Computed values

compound & case & method & remark & activation barrier from the adsorbed reactant [eV] \\
\hline
reaction Ru(dmbd)(CO)3* → Ru(CO)3* + dmbd* on Ru(0001) precovered with 1.3 dmbd per nm² & 1.59 nm² cell, dmbd: 2,3-dimethylbutadiene & rev-vdW-DF2 & this method missed its lab check on clean surfaces' barriers; a ligand is bound by another atom than usual; a lower path may have been missed; only an estimate, as no saddle converged & 1.35 \\
reaction Ni(dmap)* → Ni(CH3N(CH3)CH2C(CH3)O)* + H* on Ni(111) & dmap: 1-dimethylamino-2-propoxide & RPBE//rev-vdW-DF2 & - & 0.99 \\
the reaction cyclo[CH(Si)CHCHCHCH]* → (Cp)* + Si* on Sc/Si-terminated ScSi(010) (axes c < a < b) & - & r²SCAN+rVV10//rev-vdW-DF2 & the same calculation in rev-vdW-DF2 missed its lab check; the saddle has no imaginary mode on a rigid slab & 0.25 \\
scission of CH$_{3}$NH* into CH$_{3}$N* and H* on the (100) face of the δ phase of Ni$_{2}$Si terminated by Ni (axes b < a < c) & - & optB88-vdW//rev-vdW-DF2 & the same calculation in rev-vdW-DF2 missed its lab check & 1.48 \\
the reaction CH3CHCHC* → CH3CCHC* + H* on Co/Si-terminated CoSi(100) & - & rev-vdW-DF2 & this method missed its lab check & 0.78 \\
surface reaction Mo(cyclo[CCHCHCHCH])(CH$_{2}$CHCH$_{2}$)(CO)$_{2}$_ads → Mo(CH$_{2}$CHCH$_{2}$)(CO)$_{2}$_ads + cyclo[CCHCHCHCH]_ads on Mo(110) & - & rev-vdW-DF2 & this method missed its lab check & 0.41 \\
dissociation of MoO(HCl)(NH)Cl$_{2}$* into MoO(NH)Cl$_{2}$* and HCl* on Mo/N-terminated β-Mo$_{2}$N(001) & - & RPBE//rev-vdW-DF2 & only an estimate, as no saddle converged; the top lies below the separated reactants or products & 0.00 \\
splitting of chemisorbed SiClI$_{2}$ into adsorbed SiClI and an iodine adatom on Si-terminated TaSi$_{2}$(10$\bar{1}$2) & - & RPBE//rev-vdW-DF2 & - & 0.11 \\